At the r2SCAN level, ordered NaMg0.5Cd0.5As (space group P-4m2) shows a mean electron effective mass of 0.09 electron masses.

At the AM05 level, Lu2O2Se (lutetium oxyselenide) (space group P-3m1) (at the lattice parameters of Y2O2Se) shows a calculated band gap of 1.91 eV.